According to GGA-PBE, TlSbSe2 in P21/m, No. 11 has a formation energy of -0.34 eV atom⁻¹.
When Co2Al5 (P63/mmc) is measured, the formation enthalpy is -70 kcal/mol (298 K). At the r²SCAN level, Co2Al5 in P63/mmc, No. 194 shows a formation energy of -0.41 eV atom⁻¹.
At the r²SCAN level, Rb2MnAs2 in Ibam shows a formation energy of -0.52 eV atom⁻¹.
At the r²SCAN+rVV10 level, CsRb3Cl4 in R-3m, No. 166 shows a formation energy of -2.28 eV atom⁻¹.
According to r²SCAN, MnIr2 in Pnma has a formation energy of -0.25 eV atom⁻¹.
According to r²SCAN+U, Li3Fe(O2)3 in R-3, No. 148 has a formation energy of -1.26 eV atom⁻¹.
According to r²SCAN, Hf6CoSn2 in P-62m has a formation energy of -0.38 eV atom⁻¹.
According to GGA-PBEsol, LiBe5H11 in C2221, No. 20 has a formation energy of -0.10 eV atom⁻¹.
According to r²SCAN+U, lanthanum chromate(V) in I41/amd, No. 141 has a formation energy of -2.79 eV atom⁻¹.
At the r²SCAN level, CsLiPt in P4/nmm shows a formation energy of -0.23 eV atom⁻¹.
At the r²SCAN level, NaInSnS4 in P4122, No. 91 shows a formation energy of -0.81 eV atom⁻¹.
At the r²SCAN level, cesium dithionate in P63mc, No. 186 shows a formation energy of -1.78 eV atom⁻¹.
According to r²SCAN+D4, (POBr3)(P4O8) in P1, No. 1 has a formation energy of -1.60 eV atom⁻¹.
At the HSEsol level, Li5GaSe4 in I-42m, No. 121 shows a formation energy of -1.24 eV atom⁻¹.
At the r²SCAN+rVV10 level, Ir5Se6Br3 in P1 shows a formation energy of -0.23 eV atom⁻¹.
According to r²SCAN, La2CoGeSb in P4/nmm has a formation energy of -0.91 eV atom⁻¹.